Simulation summary

* (101) surface of α-cristobalite SiO2 with 4.9 Q³ silanols per nm², reaction O-Y(MeCp)2* + H2O → O-Y(MeCp)(OH)* + MeCpH (co-reactant's ligand exchange; following O-H* + Y(MeCp)3 → O-Y(MeCp)2* + MeCpH; the grafted Y is bonded to one O and one OH of the surface), periodic cell with a 1.63 nm² cross section: r2SCAN+rVV10 highest occupied orbital energy E_HOMO of the reacted slab (vacuum level at zero, any gaseous product desorbed) -6.01 eV, slab LUMO energy relative to vacuum after the reaction step (any gaseous product removed) -1.85 eV, change in outward dipole moment per cell from the pre-reaction to the post-reaction surface (any gaseous product removed) 0.00 e Å
* (0001) face of beta-Si3N4 bearing 6.0 chlorine atoms and 6.0 NH groups per square nanometer, etch step (*N)SiCl3 + HF(g) → *NH + SiCl3F(g) (HF breaking the last Si-N back bond; once the site has reacted with 2 HCl), periodic slab with a lateral area of 1.50 nm²: r2SCAN+rVV10 (remark: includes the strain of a crowded layer; one edge is a state of the slab's back) E_HOMO (slab, before reaction, vs. vacuum) -6.51 eV, energy of the lowest unoccupied state of the initial slab, referenced to vacuum -1.89 eV, highest occupied orbital energy ε_HOMO of the slab relative to E_vac (post-step, any volatile product removed) -6.28 eV
* Ge(111) with a monolayer of H (one on each outermost Ge atom), etch step (*Ge)2GeF2 + F2(g) → (*Ge)GeF3 + *GeF (F2 breaking the Ge-Ge back bond; once the site has reacted with 1 HF), periodic slab with a lateral area of 1.25 nm²: r2SCAN+rVV10 (remark: its k-points omit Γ, so the gap may be too wide) E_HOMO (slab, before reaction, vs. vacuum) -5.20 eV, energy of the lowest unoccupied state of the initial slab, referenced to vacuum -3.65 eV
* hydroxylated HfO2(-111) of the monoclinic phase, with 2.3 terminal and 2.3 bridging OH groups and 2.3 H2O per nm², reaction O-H* + Hf(NMe2)4 → O-Hf(NMe2)3* + HNMe2 (first ligand exchange), periodic cell with a 1.31 nm² cross section: r2SCAN+rVV10 pre-reaction HOMO level of the slab relative to E_vac -6.56 eV, E_LUMO of the slab vs. vacuum (before the step) -1.74 eV, surface-normal dipole of the simulation cell at the TS minus that of the surface before reaction (positive outwards) 0.28 e Å